Compound; Symmetry; System; Method; Remark; Highest phonon wavenumber at q = 0 (without LO–TO splitting) [cm-1]
C15 MgZn2; No. 227; -; vdW-DF; without LO-TO splitting; 240
KAlF4; I-4m2; -; PET-MAD-S 1.6+D3(BJ) (machine-learned potential); without LO-TO splitting; 790
AlGaSb2; No. 115; uniaxial strain ε = +2% along [110]; LDA; without LO-TO splitting; 330
O6SnTi2; No. 21; -; PBE; without LO-TO splitting; 937
InN2Sc; No. 123; uniaxial strain ε = +3% along [001]; PBE+D3(BJ)-ATM; without LO-TO splitting; 461
cubic perovskite CaO3Sn; -; -; PET-OMat-S (machine-learned potential); without LO-TO splitting; 706
AlNaSi; No. 129; (110)-plane biaxial strain: +1%, cell clamped out of plane; PET-OMat-S (machine-learned potential); without LO-TO splitting; 370
Ge3Si3N8; C2; -; PET-OMat-S (machine-learned potential); without LO-TO splitting; 893